Simulation summary

[GGA-PBE] PtZn (space group P4/mmm), on the lattice of NiZn: density of states within about 0.2 eV of the Fermi level = 0.185 states/eV per atom, mean Fermi velocity = 12.57 10⁵ m/s, Drude plasma energy (mean over directions) = 8.205 eV, Drude plasma energy (in the basal plane) = 7.263 eV, Drude plasma energy (along c) = 9.820 eV, resistivity times mean free path, ρλ (mean over directions) = 9.569 10⁻¹⁶ Ω m²
[DFT-LDA] HfTi₂C₃ (space group I4/mmm): density of states within about 0.2 eV of the Fermi level = 0.138 states/eV per atom